{"formula": "the gas-phase dissociation WF5(NiPr2)⁻ → WF4(NiPr2)⁻ + F", "xc": "ωB97M-V//ωB97X-D3(BJ)", "remark": "not checked against measurements", "dissociation energy at 0 K [eV]": 5.47}
{"formula": "reaction Si2Cl6* → SiCl2SiCl3* + Cl* on Ni/Si-terminated NiSi(111) precovered with 1.9 (Cp) per nm²", "case": "in-plane cell area 1.54 nm²", "xc": "RPBE//rev-vdW-DF2", "remark": "the reactant is unbound in this method, so this means little", "activation barrier from the adsorbed reactant [eV]": 1.04}
{"formula": "Ga on In's site beside a vacancy of Se in free-standing monolayer InSe", "xc": "r2SCAN+rVV10", "remark": "not checked against measurements", "formation energy when neutral (from solid Ga, solid In and solid Se) [eV]": 2.69}
{"formula": "amorphous HfO2 between Ti3AlC(001) electrodes", "case": "Al atom (bonded to 8 Ti at 2.69 to 3.12 Å, 1 Hf at 2.79 Å and 1 La at 3.18 Å; bonded to the added La; in the electrode's outer plane) at La on Hf's site (2.7 Å into the amorphous HfO2 from the electrode's outer plane) in a stack", "xc": "r2SCAN ΔSCF", "remark": "atoms' shifts narrowly missed their lab check; one small model of the interface; the stack's own moments are left out; the frozen core made Al's shifts 12% off in test molecules", "core-level Al 2p binding-energy shift (relative to the same atom without the defect) [eV]": -0.07}
{"formula": "adsorbate-free Ni(111) surface", "case": "ordered monolayer of the carboxylic acid C3H6O2 (R-COOH → RCOO* + ½ H2, R = ethyl), 4.81 molecules/nm², 1 per cell", "xc": "optB88-vdW on rev-vdW-DF2 geometries", "remark": "this kind of calculation missed its lab check; such changes were mostly too negative; noisy by about 0.05 eV", "change in work function on coating [eV]": -1.49}
{"formula": "adsorbed BH2 on Ru(0001) with preadsorbed B at 23.6 atoms/nm²", "case": "in-plane cell area 1.02 nm²", "xc": "r2SCAN+rVV10//rev-vdW-DF2", "remark": "the same calculation in rev-vdW-DF2 missed its lab check on clean surfaces; the layer has a lower arrangement that the search missed; the search may have missed a lower arrangement of the layer", "formation energy (against BH3(g) and H2(g)) [eV]": -1.87, "change in adsorption energy from the clean surface (positive if weaker) [eV]": 0.68}
{"formula": "elementary step PtCl2(CO)2* → PtCl(CO)2* + Cl* on the I-precovered (5.7 per nm²) Si-terminated PtSi(011) surface, axes b < a < c", "case": "in-plane cell area 1.58 nm²", "xc": "optB88-vdW//rev-vdW-DF2", "remark": "the same calculation in rev-vdW-DF2 missed its lab check on clean surfaces' barriers; the barrier may be far too high, as the top wasn't joined to the reactant; any barrier to entering the layer is left out; no saddle, as the path falls straight to the products", "energy of the proposed path's top relative to the gas-phase reactant [eV]": 0.10}
{"formula": "Hf0.5Zr0.5O2 (polar orthorhombic, No. 29) doped with Sc and P on 3.12% and 3.12% of the cation sites respectively", "case": "stress-free, one Hf15Zr15ScPO64 SQS, homogeneous ferroelectric reversal, oxygen shifting across the cation planes via the Pbcm phase", "xc": "DFT (PBEsol)", "remark": "not checked against measurements", "switching barrier [meV per formula unit]": 154.1, "energy of the reversed state relative to the start, with the dopants left in place [meV per formula unit]": 2.2, "spontaneous polarization (half the charge switched along c) [μC/cm²]": 73.8}
{"formula": "θ-alumina", "sg": "No. 12", "case": "Si(Al), on Al bonded to 4 O at 1.77 Å on average, magnetization 0 μB per cell at charge +1 and 1 μB per cell at charge 0", "xc": "hybrid DFT (HSE06)", "remark": "one charge is never the lowest (negative U)", "mass-weighted displacement ΔQ between the charge states (+1/0) [amu^½ Å]": 2.32, "largest displacement of an atom between the charge states (+1/0) [Å]": 0.23}
{"formula": "hexagonal La2O3(0001), initially bare, with 1.7 O per nm² each replaced by 2 F", "case": "reaction O(surface) + 2 HF(g) → 2 F(surface) + H2O(g), surface area of 1.20 nm² per cell", "xc": "RPBE//r2SCAN+rVV10", "remark": "not checked against measurements", "mean reaction energy (from zero up to this coverage) [eV]": -2.12, "mean reaction energy (from 0.8 per nm² up to this coverage) [eV]": -2.35}
{"formula": "gallium zinc oxide (amorphous, 5 Ga per 1 Zn)", "case": "Ga atom (bonded to 5 O; 2.48 Å from the defect) at an O vacancy holding two H (charge +2; as one H on metal and a hydroxyl; the missing O was bonded to 3 Ga; nearest metals Ga at 1.9 Å, Ga at 2.0 Å, Ga at 2.1 Å, Zn at 3.0 Å and Ga at 3.1 Å)", "xc": "LAK on r2SCAN geometries", "remark": "such values missed their lab check; a learned potential made the glass", "quadrupole coupling C_Q of ⁷¹Ga [MHz]": 15.1}
{"formula": "WF6 on alpha-cristobalite SiO2(101) bearing 4.9 surface OCH3 groups per nm²", "case": "associative (non-dissociative) adsorption at 0.61 nm⁻²", "xc": "RPBE-D3//r2SCAN+rVV10", "remark": "not checked against measurements", "adsorption energy (negative if bound) [eV]": -0.29}
{"formula": "diamond cubic silicon", "sg": "No. 227", "case": "Ni(i)-As(Si), net spin moment: 0 μB for charge +1, 1 μB for charge 0", "xc": "DFT (r2SCAN)", "remark": "the pair isn't bound at some charges; depends on the cell's size; from an extrapolated curve; such barriers missed their lab check, and real ones can be far lower", "classical capture barrier from the configuration-coordinate curves (electron capture at charge +1) [eV]": 0.02}
{"formula": "gaseous Mg(SH)", "case": "name: (sulfanyl)magnesium", "xc": "binary-encounter-Bethe (BEB) theory on G0W0 levels//ωB97X-D3(BJ)", "remark": "not checked against measurements", "electron energy at the peak of the ionization cross section [eV]": 48}
{"formula": "1.5% biaxially compressed SiO2/Si(001)", "case": "Si atom (bonded to 4 O at 1.53 to 1.68 Å; 1.5 Å from the defect's centre; 4.0 Å into the amorphous SiO2 from the interface) at an O dangling bond (backed by one Si) (charge -1; 5.4 Å into the amorphous SiO2 from the interface) in a stack", "xc": "hybrid DFT (HSE06)", "remark": "one small model of the interface", "intrinsic-atomic-orbital (IAO) charge of Si (ground state) [e]": 1.72}
{"formula": "MeOH adsorbed on GaN(10-10), with one OH on each top Ga and one H on each top N", "case": "associative (non-dissociative) adsorption at 1.01 nm⁻²", "xc": "r2SCAN+rVV10", "remark": "not checked against measurements", "adsorption energy (negative if bound) [eV]": -0.76}
{"formula": "La-doped rocksalt Zn0.67Mg0.33O with La on 4.17% of cation sites and charge-compensating cation vacancies on 2.08%", "case": "σ = 0, single SQS configuration, Zn29Mg16La2O48", "xc": "DFT (LDA)", "remark": "the same calculation in r2SCAN+rVV10 missed its lab check", "energy relative to the wurtzite phase [meV per formula unit]": 58.1}
{"formula": "AlAs (F-43m) with Cd replacing 3.12% of the Al atoms (6.8×10²⁰ cm⁻³)", "case": "neutral dopants in a periodic supercell, undoped r2SCAN lattice parameters, without SOC", "xc": "TASK on r2SCAN geometries", "remark": "not checked against measurements", "number of free holes per dopant": 1}
{"formula": "Zn-for-Ti substitution at the (113) twin boundary of C54-TiSi2", "case": "areal solute density 2.79 atoms/nm², lattice parameters ordered a < b < c", "xc": "PBEsol + Landauer transport", "remark": "the same calculation in r2SCAN missed its lab check on pure metals' clean boundaries; may not be converged", "specific resistance added to the clean boundary's [fΩ m²]": 0.24, "specific resistance [fΩ m²]": 1.89, "mean electron reflection probability [%]": 53.2, "Landauer conductance per area [×10¹⁵ S/m²]": 0.2807}
{"formula": "second transition state in the aqueous oxidation of the Si-H bond of SiH2(OH)-H by H2O2", "case": "3 further explicit waters, etchant at 1 mol/L, multistep oxidation; at this point: H-O forms, Si-H breaks, O-O breaks and H transfer", "xc": "B3LYP-D4/C-PCM", "Si-H distance (bond to the leaving group) [Å]": 1.573, "magnitude of the imaginary frequency [cm-1]": 545}
{"formula": "C-type scandium oxide", "case": "F(O)-Al(Sc), ground-state configuration in each charge state", "xc": "hybrid DFT (HSE06)", "remark": "the supercell may bias an open shell's anisotropy; a charge isn't stable at this strain; not checked against measurements", "transition level above the valence band top at +2% biaxial strain in the (001) plane in the most favourable orientation (+1/0) [eV]": 5.279}
{"formula": "Ta2AlC", "sg": "No. 194", "case": "iridium diffusing by the vacancy mechanism, substitutional on the Al site, paired with V_Al", "xc": "DFT (r2SCAN)", "magnetic moment of Ir (in the lowest state) [μB]": 0, "relaxation volume (in the lowest state) [Å³]": 0.2, "shortest Ir-Al distance (in the lowest state) [Å]": 2.54, "shortest Ir-Ta distance (in the lowest state) [Å]": 2.72}
{"formula": "ordered Hf0.5Zr0.5O2", "sg": "No. 7", "case": "Sc(Hf)-Al(Zr), polar orthorhombic phase, Hf and Zr in alternate (001) planes, charge -1, spin 1/2, about C1 symmetry, nucleus: Hf with 7 O at 2.02 to 2.28 Å, 3.22 Å from the atom with the most spin", "xc": "PBEsol on HSE06 geometries", "remark": "this charge is never the stable one; the isotropic part lacks core polarization", "isotropic ¹⁷⁷Hf hyperfine coupling a [MHz]": -2.30, "axial ¹⁷⁷Hf hyperfine coupling b (A∥ = a + 2b) [MHz]": 0.16}
{"formula": "amorphous Ga2O3", "case": "Ga atom (neighbours O at 1.89, 1.91, 1.91, 1.96 and 2.05 Å; nearest metal Ga at 2.86 Å; 2.16 Å from the defect) at an O vacancy (charge +2; the missing O was bonded to 4 Ga; nearest metals Ga at 2.1 Å, Ga at 2.2 Å, Ga at 2.3 Å, Ga at 2.5 Å and Ga at 3.4 Å)", "xc": "HSE06 on r2SCAN geometries", "remark": "such values missed their lab check; a learned potential made the glass", "quadrupole coupling C_Q of ⁷¹Ga [MHz]": 15.2, "field-gradient asymmetry η": 0.51}